{"compound": "CrMn2Ni", "space_group": "Fm-3m", "system": "ε_biax = +3.6% in the (001) plane", "method": "DFT-PBEsol", "remark": "doubtful", "volume [Å³/atom]": 11.6}
{"compound": "NbZr3Ti2N6", "space_group": "P-3m1", "method": "DFT-PBEsol", "bulk modulus [GPa]": 283}